Calculated properties

| compound | symmetry | system | functional | lowest optical phonon at the zone centre (negative if imaginary) [cm⁻¹] |
|---|---|---|---|---|
| W6Ru7 | R-3m | - | DFT-PBEsol | -78.87 |
| C5H5NO3S | #14 | pressurized to 4 GPa | r²SCAN+D3(BJ) | 35.72 |
| NaSb3O4Br2 | Amm2 | - | MACE-MPA-0 (machine-learned potential) | 50.56 |
| In3TlAl2Sb6 | #25 | - | PET-MAD-S 1.6 (machine-learned potential) | 28.32 |
| C2H6N4Se2 | #14 | - | rVV10 | 52.80 |
| Ru2NiSn | P4/mmm | - | DFT-r2SCAN | 69.38 |
| MgBe3SeTe3 | R3m | - | DFT-PBEsol | 41.60 |
| NbVB6 | #8 | - | DFT-HSE06 | 292.9 |
| SnPbSSe | #59 | - | PET-OMat-S (machine-learned potential) | -87.36 |
| Hg3SnSeTe3 | #160 | - | MACE-MPA-0 (machine-learned potential) | -31.68 |
| Zr6C | #162 | - | PET-OMAD-S (machine-learned potential) | 104.4 |
| NbWCo4 | #216 | - | MACE-MPA-0 (machine-learned potential) | 55.58 |